NbW [Cmmm], (010) surface, 13.5 Å film / PBE / DOS within ~0.2 eV of E_F: 0.776 states/eV per atom
MoAg [P21/m], (010) surface, 6.1 Å film / PBEsol / DOS within ~0.2 eV of E_F: 0.843 states/eV per atom
AlCu, (110) slab, about 10 Å thick, with bismuth in place of the outermost aluminum / PBE / DOS within ~0.2 eV of E_F: 0.448 states/eV per atom
TiTaSi4 [Amm2], (010) surface, 5.3 Å film / PBE / DOS within ~0.2 eV of E_F: 0.660 states/eV per atom
PtTiSe2Te2 [Pm, No. 6], 2D sheet, 2-layer stack / LDA / DOS within ~0.2 eV of E_F: 0.280 states/eV per atom
Sc2YN3(10-10) surface [P-3m1, No. 164], t_film = 8.5 Å / PW91 / DOS within ~0.2 eV of E_F: 0.289 states/eV per atom
Sn2SSe2Te [Pm, No. 6], 2D sheet, 2-layer stack / LDA / DOS within ~0.2 eV of E_F: 0.142 states/eV per atom
C40 NbSi2(0001) surface [P6422, No. 181], t_film = 8.8 Å / r2SCAN / DOS within ~0.2 eV of E_F: 0.722 states/eV per atom